Computed values

gaseous GeH3(SH), name: (sulfanyl)germane by binary-encounter-Bethe (BEB) theory on Hartree-Fock orbitals with an ωB97M-V threshold (remark: not checked against measurements) -> electron-impact total ionization cross section (TICS) at 10 eV 0.0591 Å², electron-impact total ionization cross section (TICS) at 12 eV 0.465 Å², electron-impact total ionization cross section (TICS) at 15 eV 1.68 Å², electron-impact total ionization cross section (TICS) at 20 eV 3.93 Å², electron-impact total ionization cross section (TICS) at 30 eV 6.75 Å², electron-impact total ionization cross section (TICS) at 50 eV 8.53 Å²
gaseous TiCl3(NMe2), name: trichloro(dimethylamido)titanium by binary-encounter-Bethe (BEB) theory on Hartree-Fock orbitals with an ωB97M-V threshold (remark: not checked against measurements; Hartree-Fock's electronic state may differ from DFT's) -> electron-impact total ionization cross section (TICS) at 10 eV 0.0761 Å², electron-impact total ionization cross section (TICS) at 12 eV 0.345 Å², electron-impact total ionization cross section (TICS) at 15 eV 1.90 Å², electron-impact total ionization cross section (TICS) at 20 eV 6.31 Å², electron-impact total ionization cross section (TICS) at 30 eV 12.6 Å², electron-impact total ionization cross section (TICS) at 50 eV 17.9 Å²
gaseous MoMeCl4, name: tetrachloro(methyl)molybdenum by binary-encounter-Bethe (BEB) theory on Hartree-Fock orbitals with an ωB97M-V threshold (remark: not checked against measurements; Hartree-Fock's electronic state may differ from DFT's) -> electron-impact total ionization cross section (TICS) at 10 eV 0.0659 Å², electron-impact total ionization cross section (TICS) at 12 eV 0.239 Å², electron-impact total ionization cross section (TICS) at 15 eV 1.88 Å², electron-impact total ionization cross section (TICS) at 20 eV 6.37 Å², electron-impact total ionization cross section (TICS) at 30 eV 12.5 Å², electron-impact total ionization cross section (TICS) at 50 eV 17.6 Å²
gaseous WO, name: tungsten monoxide by binary-encounter-Bethe (BEB) theory on Hartree-Fock orbitals with an ωB97M-V threshold (remark: not checked against measurements; Hartree-Fock's electronic state may differ from DFT's; a ground state's spin is unsure) -> electron-impact total ionization cross section (TICS) at 10 eV 0.419 Å², electron-impact total ionization cross section (TICS) at 12 eV 0.988 Å², electron-impact total ionization cross section (TICS) at 15 eV 1.89 Å², electron-impact total ionization cross section (TICS) at 20 eV 3.36 Å², electron-impact total ionization cross section (TICS) at 30 eV 5.08 Å², electron-impact total ionization cross section (TICS) at 50 eV 6.20 Å²